Simulation summary

1. the aqueous cleavage of the Si-N bond of SiF3-NHSiH3 (a cluster model of silicon nitride) by F⁻, no further explicit waters, etchant at 1 mol/L, associative path: PBE0-D3(BJ)/SMD//B3LYP-D4 (remark: this method missed its lab check; the change with temperature is unreliable; rough, as its top isn't a saddle; with so few waters the separated reactants lie too high, so the etchant seems too reactive; ωB97M-V's Si-N barriers are far below those from measured etch rates) log10 k (Eyring, per bond, k in s⁻¹, 80 °C, 1 M etchant) -19.4
2. Si(OSiH3)2(OH)–OSiH3 + H2O (aqueous Si–O cleavage assisted by H3PO4, SiO2 cluster model), 3 further explicit waters, etchant at 1 mol/L, associative path: PBE0-D3(BJ)/SMD//B3LYP-D4 (remark: this method missed its lab check; the change with temperature is unreliable) log10 k (Eyring, per bond, k in s⁻¹, 80 °C, 1 M etchant) 1.1, log10 k (Eyring, per bond, k in s⁻¹, 160 °C, 1 M etchant) 1.1
3. oxidation of the Ge–H bond in the SiGe cluster model GeH(SiH3)2–H by H2O2 in aqueous solution, 3 further explicit waters, etchant at 1 mol/L, one-step oxidation: PBE0-D3(BJ)/SMD//B3LYP-D4 (remark: this method missed its lab check; the change with temperature is unreliable; B3LYP-D4 and ωB97M-V disagree, so the saddle may be misplaced; ωB97M-V's barriers for Ge and SiGe are far above those from measured etch rates) log10 k (Eyring, per bond, k in s⁻¹, 80 °C, 1 M etchant) -7.2
4. the aqueous cleavage of the Ge-O bond of GeCl2(OH)-OGeH3 (a cluster model of GeO2) by HF, 3 further explicit waters, etchant at 1 mol/L, associative path: ωB97M-V/C-PCM//B3LYP-D4 (remark: this method missed its lab check; the change with temperature is unreliable; the vibrations don't confirm a saddle) log10 k (Eyring, per bond, k in s⁻¹, 80 °C, 1 M etchant) 6.0
5. hydrolytic cleavage of Si–H by liquid water in the Si(GeH3)F2–H cluster representing SiGe, 3 further explicit waters, in pure water, associative path: LC-ωPBE-D3(BJ)/SMD//B3LYP-D4 (remark: this method missed its lab check; the change with temperature is unreliable) log10 of the pseudo-first-order Eyring rate constant per bond in s⁻¹ at 80 °C in pure water 1.7, log10 of the pseudo-first-order Eyring rate constant per bond in s⁻¹ at 160 °C in pure water 2.3
6. Si-H cleavage reaction between the HF2⁻ anion and the native oxide layer on Si in aqueous media (cluster model: Si(OSiH3)2(SiH3)-H), 3 further explicit waters, etchant at 1 mol/L, associative path: LC-ωPBE-D3(BJ)/SMD//B3LYP-D4 (remark: this method missed its lab check; the change with temperature is unreliable; a lower path may exist) log10 k (Eyring, per bond, k in s⁻¹, 80 °C, 1 M etchant) -3.3
7. the aqueous cleavage of the Si-C bond of Si(OSiH3)3-CH3 (a cluster model of a low-k organosilicate) by HF2⁻, 3 further explicit waters, etchant at 1 mol/L, associative path: ωB97M-V/C-PCM//B3LYP-D4 (remark: this method missed its lab check; the change with temperature is unreliable) log10 k (Eyring, per bond, k in s⁻¹, 80 °C, 1 M etchant) -14.0
8. aqueous cleavage of the Si-O bond of Si(OH)3-OH by HF with HCl, 3 further explicit waters, etchant at 1 mol/L, its parts already together, associative path: LC-ωPBE-D3(BJ)/SMD//B3LYP-D4 (remark: this method missed its lab check; the change with temperature is unreliable) log10 of the per-bond transition state theory rate in s⁻¹ at 80 °C with 1 M preformed etchant complex 2.3